optB88-vdW//rev-vdW-DF2 gives CF3C(O)O(ads) on Ru(0001) (remark: the same calculation in rev-vdW-DF2 missed its lab check) a reaction energy of formation from gaseous H2O, CH4, HF and H2 of 3.06 eV.
r2SCAN+rVV10 predicts that WF6 on non-crystalline SiO2 with 4.1 F per nm² (molecular adsorbate, areal density 0.69 nm⁻²) (remark: one small patch, and a learned potential made the glass; the surface is metastable, as it has a lower form) has a deformation energy of the substrate of 0.00 eV, an adsorbate distortion energy of 0.00 eV, an interaction energy (E_int) of the distorted fragments, adsorbate and surface of -0.51 eV and a non-local dispersion part of the adsorption energy of -0.33 eV.
r2SCAN with semicore states gives an O atom (bonded to 3 In at 2.07 to 2.11 Å) in underdense amorphous InGaZnO4 of density 4.75 g/cm³ (no defects, quench #2) (remark: such values missed their lab check; a learned potential made the glass) a C_Q (e²qQ/h) of ¹⁷O of 4.86 MHz.
r2SCAN + T-matrix and Boltzmann transport gives the hydrogen interstitial in wurtzite GaN (+1 charge state, 1 × 10²⁰ defects per cm³, excluding scattering by free carriers, isotropic average) (remark: this method missed its lab check on dopants that give free carriers; the defect's scattering is probably a little low; rough, as an atom is too loosely held to be harmonic) a κph at 300 K for a 20 nm phonon-boundary scattering length of 16.2 W/m·K, a κph at 300 K for a 100 nm phonon-boundary scattering length of 34.7 W/m·K and a κph at 300 K for a 1000 nm phonon-boundary scattering length of 60.4 W/m·K.
DFT (r2SCAN) predicts that a niobium-for-zirconium substitution in baddeleyite (ZrO2) (charge state +1) has a net Bader charge of one oxygen atom located 1.9 Å from the centre of the defect of -1.22 e, a net Bader charge of one oxygen atom located 2.0 Å from the centre of the defect of -1.23 e, an O Bader charge (mean of 3 atoms, 2.1 Å from defect centre) of -1.29 e, a net Bader charge of one oxygen atom located 2.2 Å from the centre of the defect of -1.32 e, a net Bader charge of one oxygen atom located 2.3 Å from the centre of the defect of -1.34 e and a net Bader charge of one zirconium atom located 3.3 Å from the centre of the defect of 2.67 e.
hybrid DFT (HSE06) predicts that Mg on Hf's site in monoclinic HfO2 in P21/c (charge -1, spin 1/2, about C1 symmetry, nucleus: Hf with 7 O at 2.03 to 2.22 Å, 2.16 Å from the atom with the most spin) (remark: this charge is never the stable one) has a site spin magnetisation (Voronoi-cell integration) of -0.012 electrons, an atomic s spin population ρs (PAW sphere) of -0.001 electrons, a net p-electron spin within the atom's projector augmented-wave sphere of -0.001 electrons and a d-projected spin magnetization within the atom's PAW sphere of -0.012 electrons.
PBEsol ΔSCF on HSE06 geometries gives an O atom (bonded to 2 Si at 1.62 to 1.65 Å with an angle of 150°; 3.5 Å from the defect's centre; 0.1 Å into the amorphous SiO2 from the interface) at a Si dangling bond (backed by three Si, a centre of the Pb family) (charge 0; spin moment 1 μB; 1.2 Å into the Si from the interface) in a stack of Si(110)–SiO2 interface model 2 (remark: atoms' shifts narrowly missed their lab check; one small model of the interface) an initial-state component of the O 1s binding-energy shift, referenced to the average peak position inside the pristine a-SiO2 of 0.07 eV and a ΔBE(O 1s), final-state component, w.r.t. avg. BE inside defect-free a-SiO2 of -1.08 eV.
r2SCAN on HSE06 geometries gives a defect pair of the carbon interstitial and substitutional indium in c-Si (charge 0, spin 1/2, about Cs symmetry, nucleus: Si with 1 C at 1.83 Å, 3 Si at 2.33 to 2.48 Å and 1 In at 2.74 Å, 1.83 Å from the atom with the most spin) (remark: sensitive to the k-mesh; rough, as it's sensitive to the k-mesh; the isotropic part lacks core polarization) a ²⁹Si isotropic hyperfine coupling constant of 36.1 MHz and an anisotropic ²⁹Si hyperfine constant b (A∥ = a + 2b) of -1.32 MHz.
DFT (r2SCAN) gives hydrogen interstitial defect in amorphous In-Ga-Zn oxide of metal composition In:Ga:Zn = 4:2:3 (q = +1, hydroxyl site: O coordinated by In (2.22 Å), In (2.29 Å), In (2.36 Å), next O 2.55 Å away from H) (remark: a learned potential made the glass; this method's wavenumbers just missed their lab check) a harmonic ν(O-H) of 3669 cm-1, an O–H bond length of 0.971 Å and a q_Bader(H) of 0.58 e.
RPBE//rev-vdW-DF2 gives the SiN(C(CH3)(NCH(CH3)2))(CH(CH3)2) adsorbate on CoSi2(111) with silicon termination (remark: the same calculation in rev-vdW-DF2 missed its lab check) a reaction energy of formation from gaseous CH4, NH3, SiH4 and H2 of 7.48 eV.
RPBE//rev-vdW-DF2 predicts that the reaction Ni(CH2CHCH2)2(g) + 6 SiH2Cl2(g) → NiSi2(s) + 4 SiHCl3(g) + 2 CH3CHCH2(g) + 3 H2(g), per Ni(CH2CHCH2)2 consumed (remark: this method missed its lab check, putting depositions too far uphill) has a ΔE_elec of reaction of -2.66 eV, a thermodynamic driving force as ΔG of reaction at 200 °C, each gas at 1 bar of -3.55 eV, a thermodynamic driving force as ΔG of reaction at 300 °C, each gas at 1 bar of -3.75 eV and a thermodynamic driving force as ΔG of reaction at 400 °C, each gas at 1 bar of -3.94 eV.
scalar-relativistic ωB97M-V predicts that an isolated neutral Ne–Al atom pair (head-on impact, CM-frame energies, lowest electronic state obtained) (remark: not checked against measurements) has a minimum interatomic separation R_min in a collision at 1 eV of 1.899 Å, a minimum interatomic separation R_min in a collision at 3 eV of 1.543 Å, a minimum interatomic separation R_min in a collision at 10 eV of 1.237 Å, a minimum interatomic separation R_min in a collision at 30 eV of 1.007 Å, a minimum interatomic separation R_min in a collision at 100 eV of 0.777 Å and a minimum interatomic separation R_min in a collision at 300 eV of 0.535 Å.
r2SCAN+rVV10 gives a C dangling bond (backed by three Si, a C adatom over a second-layer C) near the interface of nitrided SiO2 on the polar faces of 4H-SiC (0.5 Å into the amorphous SiO2 from interface 1, the Si face, (0001), of 4H-SiC against nitrided SiO2, total charge 0, reaction: C• + H2 → C-H + H) (remark: one path at one site in one model; the same calculation in HSE06 missed its lab check) an EIS − E(DB⁰) − E(H2, gas) of -0.10 eV, an apparent activation energy relative to the separated neutral dangling bond and gas-phase H2 of 0.24 eV, a relative energy of the final state (zero: separated neutral dangling bond and H2 gas molecule) of -0.07 eV and a reaction energy from isolated reactants to isolated products of 0.08 eV.
DFT (LDA) predicts that 6.25 cat.% Al + 3.12 cat.% Si co-doped tetragonal HfO2 (P42/nmc) with compensating O vacancies on 1.56% of O sites (no applied stress, one SQS realization with cell contents Hf29Al2SiO63) (remark: not checked against measurements; the tetragonal cell is distorted, and is tetragonal only on average) has a shortest edge length of the pseudo-cubic unit cell of 4.982 Å, a bpc (apc ≤ bpc ≤ cpc) of 5.005 Å and a pseudocubic long-axis length of 5.115 Å.
HSE06 (relaxed in HSE06) predicts that chlorine incorporated in place of oxygen in an amorphous oxide of In, Ga and Zn in the atomic ratio 2:1:2 (where the removed O had bonds to Zn (1.88 Å), Ga (2.07 Å) and In (2.16 and 2.34 Å)) (remark: a learned potential made the glass; not checked against measurements; one site in one model) has a V_O filling energy per ½Cl2 (charge 0 vacant, +1 occupied, εF at the CBM, negative if energy is released) of -1.66 eV and a V_O filling energy per ½Cl2 (charge +2 vacant, +1 occupied, εF at the CBM, negative if energy is released) of -1.06 eV.
RPBE ΔSCF on r2SCAN+rVV10 geometries predicts that an O atom (bonded to C, and to 3 Mo of the surface) of intact adsorbed tBuCOOH on bare Mo(110) slab (coverage 0.89 × 10¹⁴ cm⁻²) (remark: not checked against measurements) has a core-level O 1s binding-energy shift (relative to O bonded to C in gaseous tBuCOOH, after adding the adsorbate-free surface's work function) of -1.47 eV.
ωB97M-V/SMD//B3LYP-D4 with no outer waters gives the aqueous conversion of [Pb(CH2N5)(H2O)4]⁺ (roughly square pyramidal, singlet, ligand bound by 1 ring N) to [Pb(CH2N5)(H2O)3]⁺ (seesaw, singlet, ligand bound by 1 ring N) (balanced by liquid water; ligand, in any protonation state: 5-aminotetrazolate) (remark: not checked against measurements) a change in standard Gibbs free energy at 25 °C of 0.9 kJ/mol.
DFT (r2SCAN) predicts that a regular Hf atom (as a self-trapping site) near the interface of amorphous HfO2 on amorphous SiO2 (site in the amorphous HfO2 film, 1.7 Å off interface 1, CN = 6 (O)) (remark: one site in one model; shallow levels aren't counted) has a stable charge state at the a-HfO2 VBM of 0.00 e and a thermodynamically stable charge state for EF at the a-HfO2 CBM of -1 e.
PBEsol on r2SCAN geometries predicts that the model's 5 Hf atoms bonded to six O in the orthorhombic Hf0.5Zr0.5O2 in a stack of W(001)/Hf0.5Zr0.5O2/W(001) heterostructure with Hf0.5Zr0.5O2 in the orthorhombic phase (remark: atoms' shifts narrowly missed their lab check; one small model of the interface; the shift's zero is unsure by a few tenths of an eV; the frozen core made Hf's shifts 21% too large in test molecules) has a mean initial-state Hf 4f binding-energy shift (relative to the mean line 3 to 5.5 Å from the metal in the orthorhombic Hf0.5Zr0.5O2) of -0.19 eV, a lowest initial-state Hf 4f binding-energy shift (relative to the mean line 3 to 5.5 Å from the metal in the orthorhombic Hf0.5Zr0.5O2) of -0.34 eV and a highest initial-state Hf 4f binding-energy shift (relative to the mean line 3 to 5.5 Å from the metal in the orthorhombic Hf0.5Zr0.5O2) of -0.10 eV.
r2SCAN+rVV10//rev-vdW-DF2 predicts that surface-bound C2H5 on silicon-terminated Mo5Si3(110) (remark: the same calculation in rev-vdW-DF2 missed its lab check) has an E_f (vs. CH4(g), H2(g)) of 0.81 eV.
PBEsol ΔSCF on r2SCAN+rVV10 geometries gives an N atom (in C9H24HfN3; bonded to 2 C and Hf, and to Al of the surface; one of 2 alike) of the adsorbed product of the step Hf(NEtMe)4 → Hf(NEtMe)3* + NEtMe* on clean α-Al2O3(0001) (coverage 0.73 × 10¹⁴ cm⁻²) (remark: not checked against measurements; the product may have lower forms) a nitrogen 1s core-level shift (CLS) from the N site with 2 C and one Hf as nearest neighbours in an isolated Hf(NEtMe)4 molecule of 0.75 eV.
rev-vdW-DF2//r2SCAN+rVV10 predicts that AlMe2(OiPr) adsorbed on amorphous Si3N4 with 4.3 NH2 and 4.3 NH per nm² (molecular adsorbate, areal density 0.86 nm⁻²) (remark: not checked against measurements; one small patch, and a learned potential made the glass; counts from the monomer, though the vapour can be largely dimers; the surface is metastable, as it has a lower form) has an adsorption energy E_ads (negative = exothermic) of -1.76 eV.
r2SCAN+rVV10 predicts that one Re atom on free-standing graphene with a six-atom hole (one ring) whose 6 rim atoms each carry one F (at the transition state for passing through) has an out-of-plane distance from the center plane of the sheet of 1.89 Å, a Re Bader charge of 0.85 e, a local magnetic moment on the Re atom from Hirshfeld partitioning of 4.05 μB, a total magnetisation of 5 μB, a nearest-neighbor Re–C distance of 2.02 Å and a nearest-neighbor Re–F distance of 2.10 Å.
DFT (r2SCAN) gives a freestanding [110]-oriented nanowire, 2.66 nm in diameter, of Al in Fm-3m, cubic (periodic cell of 99 atoms, current parallel to the wire, at 300 K) (remark: not checked against measurements; the k-mesh may miscount a channel) a ballistic conductance of 64.8 G₀, a ballistic conductance per unit area of 0.902 ×10¹⁵ S/m², a ballistic conductance per unit area normalised by its bulk value of 0.657 and a σ/σ_bulk in the constant relaxation time approximation with τ = τ_bulk of 0.462.